With r²SCAN+rVV10, we obtain for BaAuP (space group P6$_{3}$/mmc) a calculated electronic band gap of 0.00 eV.
Calculations on a randomly mixed alloy of BaAgBi$_{0.733}$P$_{0.267}$ (space group P6$_{3}$/mmc) with HSE06 hybrid DFT yield a calculated electronic band gap of 0.27 eV.
Calculations on BaCu$_{2}$P$_{4}$ (space group Fddd) with r2SCAN meta-GGA yield a calculated electronic band gap of 0.00 eV.
Calculations on a randomly mixed alloy of YTi$_{0.25}$V$_{0.75}$O$_{3}$ (space group Pnma) with HSE06 hybrid DFT yield a calculated electronic band gap of 1.25 eV.
With r²SCAN+rVV10, we obtain for 3R-NbSe2 (space group R3m) a calculated electronic band gap of 0.00 eV. Experimentally, NbSe2 (trigonal prismatic polymorph) has a band gap of 0 eV (a metal, no gap).
With HSE06 hybrid DFT, we obtain for a randomly mixed alloy of Ba$_{3}$VAsO$_{8}$ (space group R$\bar{3}$m) a calculated electronic band gap of 5.57 eV.
With HSE06 hybrid DFT, we obtain for a random alloy of Zn0.375Mg0.625Al2O4 (space group Fd-3m) a calculated electronic band gap of 6.60 eV.
With r2SCAN meta-GGA, we obtain for orthorhombic LaTaO$_{4}$ a calculated electronic band gap of 3.88 eV.